non-crystalline In–Ga–Zn oxide with [In]:[Ga]:[Zn] = 1:1:4, Ga atom (with a share of the trapped electrons; neighbours O at 1.81, 1.84 and 1.87 Å; nearest metal In at 2.65 Å; 2.96 Å from the defect) at interstitial H (charge -1; as a hydroxyl; nearest metals Zn at 2.5 Å, Zn at 2.7 Å, Zn at 2.8 Å, Zn at 2.8 Å and Ga at 3.0 Å) / r²SCAN (remark: a learned potential made the glass; metals trap two of the electrons, and in HSE06 such forms are almost never as stable as charge +1) / gain of s electrons in the atom's sphere (relative to the same atom without the defect): 0.05
subsurface interstitial S under the Rh(110) surface, 1.6 S atoms/nm², most stable site 2.15 to 4.3 Å deep / rev-vdW-DF2 (remark: metastable, as a structure with a displaced host atom lies lower) / vibrational frequency of S in the fixed host (lowest of three modes): 436 cm⁻¹ / vibrational frequency of S in the fixed host (middle of three modes): 462 cm⁻¹ / vibrational frequency of S in the fixed host (highest of three modes): 468 cm⁻¹
gallium zinc oxide (amorphous, 1 Ga per 1 Zn), Zn atom (neighbours O at 1.93, 2.04, 2.13 and 2.45 Å; H at 1.68 Å; nearest metal Ga at 2.86 Å; 1.68 Å from the defect) at interstitial H (charge -1; as H on metal; nearest metals Zn at 1.7 Å, Ga at 1.8 Å, Zn at 3.1 Å, Zn at 3.2 Å and Ga at 3.2 Å) / r²SCAN (remark: such values missed their lab check; a learned potential made the glass; usually not the lowest form at this charge) / quadrupole coupling C_Q of ⁶⁷Zn: -22.0 MHz / field-gradient asymmetry η: 0.70
hexagonal boron nitride, Be_B–Al_B center, at the measured lattice, charge +1, spin 1, about C1 symmetry, nucleus: Be with 3 N at 1.55 to 1.58 Å, part of the defect, 1.58 Å from the atom with the most spin / HSE06 / net p spin on the atom (in its PAW sphere): -0.005 electrons
4H-silicon carbide, vanadium-on-Si substitution adjacent to a Sc-on-Si substitution, on two quasi-cubic Si lattice sites, total spin moment 0 μB in the 0 charge state and 1 μB in the -1 charge state, a metastable rather than ground state in the 0 charge state / HISS (remark: such values missed their lab check) / vertical emission energy if radiative (electron capture at charge 0): 1.73 eV / vertical photoionization energy (electron release from charge -1): 2.53 eV / vertical emission energy if radiative (hole capture at charge -1): 1.15 eV / vertical photoionization energy (hole release from charge 0): 1.95 eV
α-Al2O3 [R-3c], Ga on Al's site next to Mg on Al's site, charge 0, spin 1/2, about C1 symmetry, nucleus: Ga with 5 O at 1.84 to 2.08 Å, part of the defect, 2.33 Å from the atom with the most spin / HSE06 (remark: the isotropic part lacks core polarization) / isotropic ⁶⁹Ga hyperfine coupling a: -65.0 MHz / axial ⁶⁹Ga hyperfine coupling b (A∥ = a + 2b): 1.97 MHz
indium gallium oxide (amorphous, 1 In per 5 Ga), Ga atom (bonded to 5 O at 1.85 to 1.99 Å), melt-quench model no. 8, without defects / r²SCAN (remark: such values missed their lab check; a learned potential made the glass; the sign means little, as η is near 1) / quadrupole coupling C_Q of ⁷¹Ga: -18.0 MHz / field-gradient asymmetry η: 0.95
the reaction MoOBr2* → MoOBr* + Br* on Mo/Si-terminated tetragonal MoSi2(110) / RPBE//rev-vdW-DF2 (remark: this method puts whole depositions too far uphill) / reaction energy (each species adsorbed separately): -0.12 eV
reaction Al(EtCp)Cl* → AlCl* + (EtCp)* on Al-terminated NiAl(100) / r2SCAN+rVV10//rev-vdW-DF2 (remark: this method puts whole depositions too far uphill; an adsorbate's ring lies on the surface, and has nearly left its metal) / reaction energy (each species adsorbed separately): -0.96 eV
β-Si3N4(0001) with 6.0 F and 6.0 NH per nm², etch step (*N)2(*NH)SiF + FNO(g) → (*N)2SiF2 + *NH(NO) (FNO breaking the Si-N back bond (to *NH)), 1.50 nm² cell / r2SCAN+rVV10 (remark: charges from the smooth valence density) / total Bader charge of the atoms that came from the gas (with the products adsorbed): -0.95 e
amorphous In-Ga-Zn oxide (In:Ga:Zn = 1:4:1), O atom (bonded to 3 Ga; 3.30 Å from the defect) at interstitial H (charge -1; as H on metal; nearest metals Ga at 1.6 Å, Zn at 2.4 Å, Ga at 2.8 Å, Zn at 2.9 Å and Ga at 3.0 Å) / HSE06 on r2SCAN geometries (remark: such values missed their lab check; a learned potential made the glass; usually not the lowest form at this charge) / quadrupole coupling C_Q of ¹⁷O: 5.48 MHz
GaP (F-43m) with Ge on 6.25% of the P sites (1.5×10²¹ cm⁻³), periodic array of neutral dopants, at the undoped r2SCAN lattice / r²SCAN (remark: the same calculation in HSE06 missed its lab check) / change from spin-orbit coupling in the optical effective mass (undoped host with as many holes in rigid bands): 3 %
elementary step CHCHCCHCH* + * → CHCHCCHC* + H* on Ir(100) / harmonic transition-state theory on rev-vdW-DF2 (remark: this method missed its lab check on barriers) / log10 of the forward rate constant in s⁻¹ (200 °C): 1.8 / log10 of the forward rate constant in s⁻¹ (300 °C): 3.8 / log10 of the forward rate constant in s⁻¹ (400 °C): 5.3 / log10 of the backward rate constant in s⁻¹ (300 °C, per site at unit coverages): 6.4
freestanding (011)-oriented ZrO2 thin film 8 cation layers thick, cut from the ferroelectric orthorhombic Pca2_1 phase, polar c axis, 3 O replaced with F (2 F per O) on each face of a 38 Å² surface cell / one-shot HSE06 on r2SCAN+rVV10 orbitals and geometries (remark: not checked against measurements; the bare film is only metastable) / change in ionisation energy from the bare film (from the bulk band edge, mean of both faces): 2.97 eV
(0001)-oriented wurtzite Al0.67Sc0.33N between short-circuited titanium-terminated TiN(111) electrodes, 8 cation planes thick, ordered alloy with zigzag chains of the rarer cation, rock-salt TiN strained to fit the film, single domain, with 1/3 F added for each outermost cation at its top interface, polarized toward the top interface, at the interface that the polarization points away from / r2SCAN+rVV10 (remark: not checked against measurements; the electrode is strained by up to 5.6%) / areal density of contacts from the film's Sc to the electrode's Ti: 14.5 per nm² / shortest length of contacts from the film's Sc to the electrode's Ti: 2.69 Å / mean length of contacts from the film's Sc to the electrode's Ti: 3.17 Å
reactant complex of the gas-phase protolysis Ni(tmeda)Cl2 + H2O2 → Ni(tmeda)(OOH)Cl + HCl, triplet; tmeda: tetramethylethylenediamine / r2SCAN-D4//ωB97X-D3(BJ) (remark: not checked against measurements) / enthalpy at 298 K relative to the separated reactants: -74.0 kJ/mol
protonolysis reaction Ta(CH3O)(CH3)3Cl(g) + CH3OH(g) → Ta(CH3O)2(CH3)3(g) + HCl(g) / r2SCAN-D4//ωB97X-D3(BJ) (remark: the same calculation in ωB97M-V missed its lab check on transition metals' reaction enthalpies) / reaction enthalpy at 298 K: 2.3 kJ/mol
non-crystalline In–Ga–Zn oxide with [In]:[Ga]:[Zn] = 3:1:1, O atom (bonded to 4 In; 3.31 Å from the defect) at an O vacancy holding two H (charge 0; as two H on metals; the missing O was bonded to 1 In and 2 Ga; nearest metals Ga at 2.0 Å, Ga at 2.2 Å, In at 2.7 Å, In at 3.4 Å and In at 3.6 Å) / HSE06 on r2SCAN geometries (remark: such values missed their lab check; a learned potential made the glass) / quadrupole coupling C_Q of ¹⁷O: 2.15 MHz
indium gallium oxide (amorphous, 3 In per 1 Ga), O atom (bonded to 4 In; 3.57 Å from the defect) at an O vacancy holding one H (charge +1; as H on metal; the missing O was bonded to 4 In; nearest metals In at 2.2 Å, In at 2.3 Å, In at 2.3 Å, In at 2.4 Å and In at 3.6 Å) / r²SCAN (remark: not checked against measurements; a learned potential made the glass; without the cell's charged background, about 0.2 eV higher per unit of positive charge; with the core hole its sign may differ) / initial-state O 1s binding-energy shift (relative to its element's mean in the defect-free film): 0.10 eV / initial-state O 1s binding-energy shift (relative to the same atom without the defect): -0.36 eV
ligand-transfer intermediate in the gas-phase reaction WH3Cl2 + AlH3 → WH4Cl + AlH2Cl, doublet, before the old bond breaks but after the new one forms / PBE0-D3(BJ)//ωB97X-D3(BJ) (remark: not checked against measurements; strong spin-orbit coupling is left out) / enthalpy at 298 K relative to the separated reactants: -149.6 kJ/mol
low-density a-InGaZnO4 model with ρ = 4.75 g·cm⁻³, Ga atom (with a share of the trapped electrons; neighbours O at 1.85, 1.97, 2.06 and 2.27 Å; nearest metal Zn at 2.74 Å; 1.43 Å from the defect) at an O vacancy (charge 0; the missing O was bonded to 2 In and 1 Ga; nearest metals Ga at 1.4 Å, In at 2.0 Å, In at 2.0 Å, Ga at 3.1 Å and Zn at 3.1 Å) / HSE06 ΔSCF on r2SCAN geometries (remark: not checked against measurements; a learned potential made the glass) / core-level Ga 2p binding-energy shift (relative to its element's mean in the defect-free film): -0.85 eV
Cl-containing O vacancy near the interface of a SiO2 layer on Si3N4, 0.2 Å from interface 1 on the amorphous Si3N4 side / HSE06 (remark: one site in one model; this method missed its lab check) / isotropic Si-29 hyperfine coupling of the atom with the most spin (charge state 0): -784.3 MHz
reaction Al(C2H5)3* + RuF5* → Al(C2H5)3F* + RuF4* on the Al/Ru-terminated RuAl(110) surface / harmonic transition-state theory on rev-vdW-DF2 (remark: this method missed its lab check on barriers; further bonds break past the saddle) / log10 of the forward rate constant in s⁻¹ (200 °C, per site at unit coverages): 7.1 / log10 of the forward rate constant in s⁻¹ (300 °C, per site at unit coverages): 7.9 / log10 of the forward rate constant in s⁻¹ (400 °C, per site at unit coverages): 8.5
zinc-blende gallium phosphide [F-43m], H_i–V_Ga center, charge 0, spin 1, about C3v symmetry, nucleus: Ga with 4 P at 2.36 to 2.38 Å, 2.36 Å from the atom with the most spin, mean of 6 alike / DD-PBE0 on HSE06 geometries / net spin on the atom (in its Voronoi cell): 0.018 electrons
one oxygen atom introduced into the amorphous TiB2 structure, one amorphous cell, energetically most favourable site, Ti 1.96 Å, Ti 1.98 Å, Ti 1.99 Å, Ti 2.11 Å, Ti 2.11 Å nearby / r²SCAN (remark: a most stable site has a host atom moved to another place, and a lower one may have been missed; a learned potential made the glass) / Bader charge of O: -1.33 e / rough partial volume of O: 8.5 Å³ / largest displacement of a host atom (one of B): 1.81 Å
wurtzite gallium nitride, Li_Ga–Fe_Ga center, charge -2, Cs symmetry, local vibrational mode: the 5th highest of 9, mainly a stretch of N-Li, in a phonon gap / r²SCAN / share of the mode's kinetic energy (on an N 2.03 Å from the defect's Li): 0.45 / share of the mode's kinetic energy (on the defect's Li): 0.11 / share of the mode's kinetic energy (on an N 2.02 Å from the defect's Li, the higher in share of 2 such): 0.09 / share of the mode's kinetic energy (on an N 2.02 Å from the defect's Li, the lower in share of 2 such): 0.06 / share of the mode's kinetic energy (on an N 2.05 Å from the defect's Li): 0.04 / share of the mode's kinetic energy (on a nearby Ga): 0.02
gaseous MoF5(SMe), name: pentafluoro(methanethiolato)molybdenum / ωB97M-V//ωB97X-D3(BJ) (remark: not checked against measurements; the ion is at best metastable) / adiabatic ionization energy: 9.51 eV
indium zinc oxide (amorphous, 2 In per 1 Zn), O atom (of a hydroxyl; neighbours Zn at 2.09 Å (which has 3 O), In at 2.33 Å (6 O), In at 2.35 Å (6 O); H at 0.982 Å; 0.98 Å from the defect) at interstitial H (charge -1; as a hydroxyl; nearest metals Zn at 2.4 Å, Zn at 2.6 Å, In at 2.7 Å, In at 2.8 Å and In at 2.8 Å) / LAK ΔSCF on r2SCAN geometries (remark: a learned potential made the glass; it may ionize in a larger cell; metals trap two of the electrons, and in HSE06 such forms are almost never as stable as charge +1; without the cell's charged background, about 0.2 eV higher per unit of positive charge) / core-level O 1s binding-energy shift (relative to its element's mean in the defect-free film): 1.68 eV
gaseous Ir(dmae), name: (2-dimethylaminoethoxo)iridium / binary-encounter-Bethe (BEB) theory on G0W0 levels//ωB97X-D3(BJ) (remark: not checked against measurements) / peak total electron-impact ionization cross section: 26.6 Å² / electron energy at the peak of the ionization cross section: 70 eV
indium zinc oxide (amorphous, 1 In per 3 Zn), O atom (of a hydroxyl; neighbours Zn at 2.01 Å (which has 4 O), In at 2.10 Å (5 O), In at 2.54 Å (6 O); H at 0.997 Å; 1.0 Å from the defect) at interstitial H (charge +1; as a hydroxyl; nearest metals Zn at 2.3 Å, Zn at 2.5 Å, In at 2.8 Å, In at 2.8 Å and In at 3.0 Å), broadened by 1 eV, energy scale aligned to the experimental peak of ZnO / r2SCAN with half a core hole (remark: not checked against measurements; a learned potential made the glass; includes a lasting rearrangement of the glass) / peak cross-section of the O K-edge absorption (1st of 4 peaks): 0.51 Mb / peak cross-section of the O K-edge absorption (2nd of 4 peaks): 1.22 Mb / peak cross-section of the O K-edge absorption (3rd of 4 peaks): 1.08 Mb / peak cross-section of the O K-edge absorption (4th of 4 peaks): 1.01 Mb
Si22C22O33H66 supercell representing low-k OSG (SiCOH) with one terminal methyl per Si, one Kr atom, at the top of the barrier in one periodic cell's bottleneck, closest contact 2.79 Å between Kr of the gas and H of the glass, opening centred 1.75 Å from the nearest atom of the undisturbed structure / r2SCAN+rVV10 (remark: the glass is a bond-switching model; the barrier is only a lower bound for its path; one of the path's saddles is unconfirmed, so the barrier may be too low) / Bader charge of Kr: 0.01 e / largest displacement of an atom of the glass: 1.91 Å / strain energy of the glass: 0.31 eV / strain energy that stays once the gas is removed: 0.04 eV
NbOI2-type monolayer NbOFCl oriented with F above and Cl below, nonpolar reference, fully relaxed / PBEsol (remark: not checked against measurements) / energy relative to the polar form: 6.14 meV per 8-atom cell